Computed values

crystal; space group; theory; result; measured
Li4NH (lithium nitride hydride); I41/a, no. 88; HSE06; "electronic permittivity 4.38; refractive index 2.09; birefringence 0.122; reflectance below the gap 0.125; electronic polarisability 7.26 Å³ per formula unit"; -
K3Mo2O7Br; P63/mmc; HSE06; "electronic permittivity 2.80; refractive index 1.67; birefringence 0.026; reflectance below the gap 0.063; electronic polarisability 21.8 Å³ per formula unit"; -
gehlenite C2AS; -; r²SCAN; "electronic permittivity 2.85; ionic permittivity 5.94; refractive index 1.69; birefringence 0.023; reflectance below the gap 0.066; electronic polarisability 13.5 Å³ per formula unit"; refractive index 1.669 (gehlenite, at 589 nm), size of the birefringence 0.011 (gehlenite)
V2P4S13; P-1, no. 2; r2SCAN+rVV10 and HSE06; "electronic permittivity 4.94; ionic permittivity 1.89; refractive index 2.22; birefringence 0.457; reflectance below the gap 0.144; electronic polarisability 60.0 Å³ per formula unit"; -
Nd2Sn2O7 (neodymium stannate); Fd-3m, no. 227; r²SCAN; "electronic permittivity 4.16; ionic permittivity 12.8; refractive index 2.04; birefringence 0.000; reflectance below the gap 0.117; electronic polarisability 18.3 Å³ per formula unit"; -
CsTi(C2O4)2·5H2O; P21/m, no. 11; r2SCAN+U+rVV10 and HSE06; "electronic permittivity 2.60; ionic permittivity 2.82; refractive index 1.61; birefringence 0.265; reflectance below the gap 0.055; electronic polarisability 23.3 Å³ per formula unit"; -
RbCa(CO3)F (rubidium calcium carbonate fluoride); P-62m, no. 189; HSE06; "electronic permittivity 2.28; refractive index 1.51; birefringence 0.104; reflectance below the gap 0.041; electronic polarisability 7.68 Å³ per formula unit"; -
C5H8ClN3; C2/m, no. 12; r2SCAN and r2SCAN+rVV10; "electronic permittivity 2.95; ionic permittivity 2.02; refractive index 1.72; birefringence 0.323; reflectance below the gap 0.070; electronic polarisability 15.0 Å³ per formula unit"; -
Ag3CrO4F; P-43m, no. 215; r²SCAN; "electronic permittivity 5.50; ionic permittivity 5.28; refractive index 2.35; birefringence 0.000; reflectance below the gap 0.162; electronic polarisability 18.3 Å³ per formula unit"; -
MgCoTeO6; P-31c, no. 163; HSE06; "electronic permittivity 4.79; refractive index 2.19; birefringence 0.482; reflectance below the gap 0.139; electronic polarisability 12.6 Å³ per formula unit"; -
SrBiCuOSe2; P21/m, no. 11; HSE06; "electronic permittivity 8.28; refractive index 2.88; birefringence 0.842; reflectance below the gap 0.235; electronic polarisability 22.2 Å³ per formula unit"; -
Ga7AlP8; F-43m; r²SCAN; "electronic permittivity 9.11; ionic permittivity 2.05; refractive index 3.02; birefringence 0.000; reflectance below the gap 0.252; electronic polarisability 56.6 Å³ per formula unit"; -
PbGa2O4; Ama2; HSE06; "electronic permittivity 3.66; refractive index 1.91; birefringence 0.036; reflectance below the gap 0.098; electronic polarisability 11.9 Å³ per formula unit"; -
AgAlSiTe4; I-4, no. 82; HSE06; "electronic permittivity 8.16; refractive index 2.86; birefringence 0.015; reflectance below the gap 0.232; electronic polarisability 35.7 Å³ per formula unit"; -
Cu3Fe4V6O24; P1; r2SCAN+U and HSE06; "electronic permittivity 4.64; ionic permittivity 10.2; refractive index 2.15; birefringence 0.115; reflectance below the gap 0.134; electronic polarisability 60.1 Å³ per formula unit"; -
Pm2O3 (promethium oxide); P-3m1, no. 164; r²SCAN; "electronic permittivity 4.36; ionic permittivity 15.7; refractive index 2.09; birefringence 0.037; reflectance below the gap 0.124; electronic polarisability 9.49 Å³ per formula unit"; -